1. hexagonal GaN, Ca(Ga)–Ge(Ga) pair, charge +1, spin 1/2, about C1 symmetry, nucleus: Ga with 4 N at 1.92 to 1.96 Å, 1.96 Å from the atom with the most spin, the lower in isotropic coupling's size of 2 such: PBEsol on HSE06 geometries quadrupole coupling eQVzz/h of ⁶⁹Ga 13.7 MHz, net spin on the atom (in its Voronoi cell) -0.002 electrons